Simulation summary

| Compound | Space group | Method | Ba 5d partial density of states at the Fermi level per eV per Ba atom | Cr 3d partial density of states at the Fermi level per eV per Cr atom | Ta 5d partial density of states at the Fermi level per eV per Ta atom | O 2p partial density of states at the Fermi level per eV per O atom |
|---|---|---|---|---|---|---|
| Ba4CrTa3O12 | Im-3m | r2SCAN+U | 0.038 | 0.16 | 0.85 | 0.051 |